Computed values

BF3 on unpassivated, bare Rh(111), coverage 1.01 per nm², intact by r2SCAN+rVV10 (remark: this method missed its lab check) => adsorption energy (negative if bound) -0.36 eV
acetic acid adsorbed on bare α-Al2O3(0001), coverage 0.73 per nm², intact by HSE06-D3//r2SCAN+rVV10 (remark: at best metastable, as a reacted form is lower in r2SCAN+rVV10) => adsorption energy (negative if bound) -1.73 eV